Pb2HfZrO6 in P4mm ((100)-plane biaxial strain: +1%) was studied in DFT-PBEsol (remark: doubtful), where its hole mass (harmonic mean over directions) equals 0.578 m_e.
Sc2AsPO8 in I-4m2 (under uniaxial strain of +2% in the [100] direction) was studied in DFT-PBE, where its hole mass (harmonic mean over directions) equals 3.120 m_e, its energy relative to the unstrained cell equals 2.431 meV/atom and its uniaxial stress, positive in tension equals 3.461 GPa.
Mg4S3Te in Cm was studied in DFT-PBEsol (remark: doubtful), where its hole mass (harmonic mean over directions) equals 0.602 m_e.
Within PW91, Pb2STe in C2/m is found to have a hole mass (harmonic mean over directions) of 0.335 m_e.